DFT results

- α-cristobalite SiO2(101) slab with single (Q3) silanols at a coverage of 4.9 nm⁻², surface O atom (bonded to H and Si, and to Al of the adsorbate; donating an H bond to O; 0.1 Å below the adsorbate-free surface's top heavy atom) beside intact adsorbed AlMe2Cl, areal coverage of 0.61 per square nanometer: r2SCAN+rVV10 bond length O-H 0.99 Å, bond length O-Si 1.68 Å, bond length O-Al (to the adsorbate) 1.93 Å, hydrogen-bond length from H to its acceptor (donated to O) 1.94 Å